{"compound": "Cd2Mg2SeTe3", "space_group": "No. 6", "method": "r2SCAN", "Debye temperature from elastic constants [K]": 181.4}
{"compound": "AlFe4Hf", "space_group": "No. 216", "system": "neutral V(Hf), 24-atom supercell, referenced to the pure elements", "method": "SCAN+rVV10", "remark": "doubtful: it includes the strain energy of another functional's geometry", "formation energy [eV]": 4.22}
{"compound": "Ti2MoAu", "space_group": "Fm-3m", "system": "neutral Au-on-Ti antisite, 32-atom cell, from the pure elements", "method": "HSE06", "remark": "doubtful: it includes the strain energy of another functional's geometry", "formation energy [eV]": 0.94}
{"compound": "Mo9Ta2", "space_group": "No. 2", "method": "EAM (force field)", "remark": "without LO-TO splitting", "highest optical phonon frequency at Γ [cm^-1]": 258}
{"compound": "InMg2Rh3", "space_group": "No. 65", "method": "PBEsol", "frequency of the lowest Γ-point optical mode (negative values denote imaginary frequencies) [cm^-1]": 79.41}
{"compound": "ZrCoZn4", "space_group": "Pmma", "system": "neutral Co vacancy, 24-atom cell", "method": "MS-PBEl", "mean density of states in a window of roughly ±0.4 eV centred on EF [states/eV per atom]": 0.522}
{"compound": "Heusler MgNi2Sb", "system": "Mn(Ni), 1/16 substitution", "method": "PBEsol", "substitution energy E_sub [eV]": 0.91}
{"compound": "C2TiV2 (11-20) surface", "space_group": "No. 166", "system": "10.3 Å thin film", "method": "r2SCAN", "work function φ [eV]": 3.48}